Computed values

Crystal  Space group  System  Functional  Distance from Ag to its farthest first-shell neighbor [Å]  Strain component in the direction normal to (010) [%]
AgSbS2  Pnma, no. 62  +1% biaxial strain in the (010) plane  DFT-HSE06  2.615  -0.597